Simulation summary

r²SCAN+D3(BJ)-ATM+SOC run on Rh3Hg2Sb (space group P-3m1) finished: density of states within about 0.2 eV of the Fermi level = 0.676 states/eV per atom
BEEF-vdW run on NiSn (space group P63/mmc) finished: density of states within about 0.2 eV of the Fermi level = 0.565 states/eV per atom, mean Fermi velocity = 6.725 10⁵ m/s
AM05 run on Sc2RuNi (space group P4/mmm) finished: density of states within about 0.2 eV of the Fermi level = 0.415 states/eV per atom
r2SCAN run on Lu3GeSe2 (space group Immm), in the unit cell of Sc3GeSe2 finished: density of states within about 0.2 eV of the Fermi level = 0.226 states/eV per atom
EV93 run on CdAgBi (space group P63mc) finished: density of states within about 0.2 eV of the Fermi level = 0.375 states/eV per atom
HSE06 run on W2IrNi (space group Pmm2), +3% uniaxial deformation along [100] finished: density of states within about 0.2 eV of the Fermi level = 0.478 states/eV per atom, mean Fermi velocity = 5.316 10⁵ m/s, uniaxial stress, positive in tension = 12.70 GPa
SG4 run on Y2S (space group P4/nmm), on the lattice of Sc2S finished: density of states within about 0.2 eV of the Fermi level = 0.804 states/eV per atom
optB86b-vdW run on LuScSe2 (space group R3m) finished: density of states within about 0.2 eV of the Fermi level = 0.381 states/eV per atom, mean Fermi velocity = 3.052 10⁵ m/s
HISS+SOC run on LaNiAl4Ge2 (space group R-3m), +2% (0001) biaxial strain finished: density of states within about 0.2 eV of the Fermi level = 0.172 states/eV per atom, energy relative to the unstrained cell = 9.660 meV/atom, mean in-plane stress, positive in tension = 3.885 GPa
PBEsol run on CaAgAs (space group I4/mmm) finished: density of states within about 0.2 eV of the Fermi level = 0.457 states/eV per atom
HSE12s run on SrPtAl (space group P-62m) finished: density of states within about 0.2 eV of the Fermi level = 0.386 states/eV per atom
r2SCAN run on B2 CoGa (space group Pm-3m), at 3 gigapascals finished: density of states within about 0.2 eV of the Fermi level = 0.615 states/eV per atom, mean Fermi velocity = 2.679 10⁵ m/s, shear modulus (Hill average) = 87.72 GPa, Young's modulus (Hill average) = 231.7 GPa, elastic constant C11 = 278.3 GPa, elastic constant C12 = 184.1 GPa
HISS run on Zr6GaSi (space group Pm-3) finished: density of states within about 0.2 eV of the Fermi level = 1.025 states/eV per atom
PBEsol+D3(BJ) run on SrCuP (space group P63/mmc), in the unit cell of BaCuP finished: density of states within about 0.2 eV of the Fermi level = 0.207 states/eV per atom
optPBE-vdW run on AgSn (space group P21/m) finished: density of states within about 0.2 eV of the Fermi level = 0.396 states/eV per atom, mean Fermi velocity = 9.020 10⁵ m/s
rMS-RPBEl run on Pb2Ge3C (space group Cm) finished: density of states within about 0.2 eV of the Fermi level = 0.140 states/eV per atom